Formula	Space group	Case	Theory	Remark	Density of electronic states g(E) within roughly 0.2 eV on either side of the Fermi level [states/eV per atom]
TaHf₂Se₃Te₃	Cm	atomically thin sheet, 2 layers thick	rVV10	-	0.418
(110) AlCoRuTi surface	F-43m	film 4.2 angstroms in thickness	r2SCAN+rVV10	doubtful: the k-mesh, or the interpolation on it, may be too coarse	0.691